Calculated properties

NaCl-type ytterbium monosulfide; r2SCAN+rVV10; binding energy per atom relative to free atoms: 5.17 eV per atom [measured: cohesive energy = 199.4 kcal/mol (mass spectrometry)]
chalcopyrite copper aluminum ditelluride; r2SCAN+rVV10; binding energy per atom relative to free atoms: 3.62 eV per atom
magnetoplumbite (lead hexaferrite); r2SCAN meta-GGA; binding energy per atom relative to free atoms: 5.16 eV per atom
PbVO2(SeO3)F (space group Pbca); r2SCAN meta-GGA; binding energy per atom relative to free atoms: 4.62 eV per atom
skutterudite LaOs4Sb12; r2SCAN+rVV10; binding energy per atom relative to free atoms: 4.51 eV per atom
AlB2-type yttrium diboride; r2SCAN+rVV10; binding energy per atom relative to free atoms: 6.30 eV per atom
orthorhombic germanium monosulfide (space group Pnma), geometry: r2SCAN-rVV10; RPA; binding energy per atom relative to free atoms: 3.55 eV per atom [measured: cohesive energy = 715 kJ/mol, or 3.71 eV per atom (heats of formation)]
aluminum nitride (AlN); r2SCAN+rVV10; binding energy per atom relative to free atoms: 5.95 eV per atom [measured: cohesive energy = 267 kcal/mol (four-coordinate structure)]
In2BP3O12 (space group P63/m); r2SCAN+rVV10; binding energy per atom relative to free atoms: 5.49 eV per atom
AuCl3 (space group P21/c); r2SCAN meta-GGA; binding energy per atom relative to free atoms: 2.21 eV per atom
Zr5Pb3 (space group P63/mcm); r2SCAN meta-GGA; binding energy per atom relative to free atoms: 4.98 eV per atom
B1 barium oxide, geometry: r2SCAN; AFQMC; binding energy per atom relative to free atoms: 5.12 eV per atom [measured: cohesive energy = 983 kJ/mol (298 K, standard enthalpy of atomisation)]
NiAs-type PtSn (space group P63/mmc); r2SCAN meta-GGA; binding energy per atom relative to free atoms: 5.04 eV per atom
mullite-type Bi2Ga4O9; r2SCAN+rVV10; binding energy per atom relative to free atoms: 4.75 eV per atom
orthorhombic BaI2 (space group Pnma); r2SCAN+rVV10; binding energy per atom relative to free atoms: 3.81 eV per atom [measured: cohesive energy = 244.8 kcal/mol (298 K)]
Rh2Si (space group Pnma); r2SCAN meta-GGA; binding energy per atom relative to free atoms: 5.91 eV per atom
RbBiGeS4 (space group P21/c); r2SCAN+rVV10; binding energy per atom relative to free atoms: 3.59 eV per atom
luberoite (Pt5Se4); r2SCAN+rVV10; binding energy per atom relative to free atoms: 4.96 eV per atom
Mn3Sn (space group P63/mmc); r2SCAN meta-GGA; binding energy per atom relative to free atoms: 3.26 eV per atom
rutile TiO2 (space group P42/mnm), on the r2SCAN structure; diffusion Monte Carlo; binding energy per atom relative to free atoms: 6.52 eV per atom [measured: cohesive energy = 6.6 eV per atom (rutile)]
orthorhombic zinc silicon nitride (space group Pna21); r2SCAN meta-GGA; binding energy per atom relative to free atoms: 4.90 eV per atom
molybdenum antimonide (Mo3Sb7) (space group Im-3m); r2SCAN meta-GGA; binding energy per atom relative to free atoms: 3.47 eV per atom
Ruddlesden–Popper Sr3Ti2O7 (space group I4/mmm); r2SCAN meta-GGA; binding energy per atom relative to free atoms: 6.27 eV per atom
Mo5Ge3 (space group P63/mcm); r2SCAN meta-GGA; binding energy per atom relative to free atoms: 4.96 eV per atom
rock-salt MnO (space group Fm-3m), on the r2SCAN+U structure; RPA; binding energy per atom relative to free atoms: 4.44 eV per atom [measured: cohesive energy = 915.1 kJ/mol, or 4.742 eV per atom (enthalpy of atomisation at 298 K)]
trinickel boride (Ni3B) (space group Pnma); r2SCAN meta-GGA; binding energy per atom relative to free atoms: 5.25 eV per atom
indium arsenide (InAs); r2SCAN meta-GGA; binding energy per atom relative to free atoms: 3.02 eV per atom [measured: cohesive energy = 144.3 kcal/mol]
orthorhombic lanthanum ferrite; r2SCAN+rVV10; binding energy per atom relative to free atoms: 6.39 eV per atom
cubic perovskite barium stannate; r2SCAN meta-GGA; binding energy per atom relative to free atoms: 5.23 eV per atom
europium (Eu) (space group Im-3m); r2SCAN+rVV10; binding energy per atom relative to free atoms: 2.40 eV per atom [measured: Eu (bcc, Im-3m): cohesive energy = 1.86 eV per atom]
NaCl-type sodium hydride, geometry: r2SCAN; RPA; binding energy per atom relative to free atoms: 1.99 eV per atom [measured: cohesive energy = 91.7 kcal/mol (atomization energy per formula unit)]
KInS2 (space group C2/c); r2SCAN+rVV10; binding energy per atom relative to free atoms: 3.59 eV per atom